Simulation summary

At the DFT (r2SCAN) level, an O atom (bonded to 1 In and 3 Zn; 2.55 Å from the defect) at an O vacancy (charge 0; the missing O was bonded to 1 In and 3 Zn; nearest metals In at 1.4 Å, Zn at 1.7 Å, Zn at 2.1 Å, Zn at 2.4 Å and Ga at 3.7 Å) in amorphous InGaZnO4 (cooled at 270 K/ps) (remark: not checked against measurements; a learned potential made the glass; with the core hole its sign may differ) shows an initial-state ΔBE(O 1s) vs. the O mean in the defect-free film of 0.71 eV and an initial-state O 1s core-level shift (CLS) from the same atom's binding energy in the pristine structure of 0.48 eV.